DFT results

Q: What does DFT-PBEsol give for moganite (SiO2)?
A: The mean electron effective mass is 0.50 m_e.
Measurements on SiO2 (amorphous) find an electron mass of 0.5 m_e (film, tunnelling effective mass, thermally grown thin oxide, Fowler-Nordheim tunnelling).